Calculated properties

r2SCAN gives an O atom (bonded to 1 In, 1 Ga and 2 Zn; 2.74 Å from the defect) at interstitial H (charge +1; as a hydroxyl; nearest metals In at 2.6 Å, In at 2.7 Å, In at 2.8 Å, Ga at 2.8 Å and Zn at 2.9 Å) in InGaZnO$_4$ quenched into the amorphous state at 270 K ps⁻¹ (remark: such values missed their lab check; a learned potential made the glass; includes a lasting rearrangement of the glass) a ¹⁷O quadrupole coupling constant (C_Q) of 4.66 MHz and an EFG asymmetry parameter η of 0.49.